Simulation summary

According to r²SCAN ΔSCF on r²SCAN+rVV10 geometries, an O atom (in HO2; bonded to H and O, and to Zn of the surface) of reacted H2O2 (split into HO2 (on Zn) and H (on O)) on clean amorphous InGaZnO₄ surface (areal coverage of 0.86 per square nanometer) (remark: not checked against measurements; one small patch, and a learned potential made the glass; other products may be lower; less sure, as electrons probably drifted into a level that the hole pulls down) has an O 1s binding energy shift relative to the O atom bonded to H and O in gas-phase H₂O₂ of -0.80 eV and a final-state (screening) part of the O 1s shift (relative to O bonded to H and O in gaseous H2O2) of -2.44 eV.
At the HSE06 on r²SCAN geometries level, a Ga atom (neighbours O at 1.83, 1.85, 1.86 and 1.93 Å; nearest metal In at 3.00 Å; 4.41 Å from the defect) at an O vacancy holding two H (charge +1; as H2; the missing O was bonded to 3 Ga; nearest metals Ga at 2.2 Å, Ga at 2.2 Å, Ga at 2.5 Å, In at 3.5 Å and Ga at 3.7 Å) in amorphous indium-gallium oxide (1:5 In:Ga) (remark: not checked against measurements; a learned potential made the glass; it may ionize in a larger cell; this method's Ga and In couplings were 30 to 70% too small in two measured radicals; the isotropic part lacks core polarization; this form is never the stable one in HSE06) shows an isotropic ⁶⁹Ga hyperfine interaction A_iso of 154 MHz, a ⁶⁹Ga hyperfine tensor principal component with the smallest absolute value of 150 MHz, a ⁶⁹Ga hyperfine coupling A_yy (intermediate-magnitude principal value) of 150 MHz and a ⁶⁹Ga hyperfine tensor eigenvalue of greatest magnitude of 161 MHz.
According to rev-vdW-DF2, the reaction cyclo[CH(O)CHCHCHCH]* → (Cp)* + O* on Ir(111) (remark: not checked against measurements) has a surface reaction energy ΔE, each adsorbate in its own cell of -0.43 eV.
According to ωB97X-D3(BJ), gaseous ZrClBr (name: bromochlorozirconium) has a distance between the zirconium and chlorine atoms of 2.351 Å, a distance between the zirconium and bromine atoms of 2.499 Å and a Br-Zr-Cl bond angle of 148 °.